formula	symmetry	functional	remark	onset of direct absorption at 1 per μm [eV]	theoretical onset above band gap [eV]	onset of direct absorption at 10 per μm [eV]	direct absorption at 589 nm [per μm]	efficiency of an ideal solar cell 0.5 μm thick by direct absorption [%]
SrAlIO6	P-31c	r2SCAN shifted to the HSE06 gap	-	5.41	0.43	5.75	0.00	0.0
C4H5AgN2	P2_1/c, no. 14	r2SCAN+rVV10 shifted to the HSE06 gap	-	4.74	0.16	5.05	0.00	0.0
BiKMgS3	P2_1/m, no. 11	r2SCAN+rVV10 shifted to the HSE06 gap	-	2.99	0.22	3.45	0.00	4.2
Au2I4RbTl	I222, no. 23	r2SCAN shifted to the HSE06 gap with spin–orbit coupling	-	2.94	0.16	3.32	0.00	5.2
PrS3Sc	Pnma, no. 62	r2SCAN shifted to the HSE06 gap	4f levels left out	3.02	0.15	3.35	0.00	4.5
BiLi4O6Tl	C2, no. 5	r2SCAN shifted to the HSE06 gap	-	3.25	0.48	3.76	0.00	2.4
FeMo2O8Tl	P-3m1, no. 164	r2SCAN+U shifted to the HSE06 gap	-	3.75	0.18	3.88	0.00	0.6
C4H7BrINS2	Cc	r2SCAN+rVV10 shifted to the HSE06 gap	-	3.52	0.08	4.02	0.00	1.2